When the complex formed by an Al-on-Ga substitution and a Ti-on-Ga substitution in beta-Ga₂O₃ (space group C2/m, no. 12) (charge 0, spin 1/2, on the Ga site with 6 O at a mean 2.00 Å and the Ga site with 6 O at a mean 2.00 Å, about C1 symmetry, nucleus: Ti with 6 O at 1.96 to 2.15 Å, part of the defect and with the most spin) is calculated with HSE (remark: transition-metal guests' couplings missed their lab check; the orbital term is left out, and may be large), the axial ⁴⁷Ti hyperfine coupling b (A∥ = a + 2b) is 17.2 MHz.
When the reaction O-H* + O-GaCl2* → (O)2GaCl* + HCl (later ligand exchange; following O-H* + GaCl3 → O-GaCl2* + HCl; the grafted Ga is bonded to one O and one OH of the surface) on OH-terminated amorphous SiO₂ (4.1 OH nm⁻²) (in-plane supercell area of 1.45 nm²) is calculated with HSE06-D3(BJ)//r2SCAN+rVV10 (remark: r2SCAN+rVV10 missed its lab check on barriers; one patch of a glass that a learned potential made; other bonds change too), the reverse barrier (from the adsorbed products) is 0.34 eV and the overall barrier (largest rise from any state to a later one, desorption included) is 1.85 eV.
When substitutional indium (In_Al) near the interface in an amorphous Al₂O₃-on-In₃GaZn₂O₈ stack, both layers amorphous (within a-Al₂O₃, 0.3 Å beyond interface 1, first shell of 4 O) is calculated with HSE (remark: one site in one model; a charge may be bound only by the small cell), the net spin moment (charge state +1) is 1 μB, the length of the In atom's shortest bond, to O (charge state +1) is 1.996 Å, the intrinsic atomic orbital (IAO) charge of the In atom (charge state +1) is 1.30 e and the largest Hirshfeld spin of one atom, on O (charge state +1) is 0.75 μB.
We ran transition-state theory on PBEsol on a single Ir adatom at a B-type step on Ir(111) with 50% Co in the edge row, at every other site (remark: the same calculation in r2SCAN+rVV10 missed its lab check on barriers; the adatom is metastable, as it's lower once it enters or rearranges the surface; the added element's arrangement is assumed) and found that its rate per path of hopping along the step's foot (25 °C) is 0.043 s⁻¹, its rate per path of hopping along the step's foot (100 °C) is 22 s⁻¹, its rate per path of hopping along the step's foot (250 °C) is 27000 s⁻¹ and its rate per path of hopping along the step's foot (400 °C) is 1.4e+06 s⁻¹.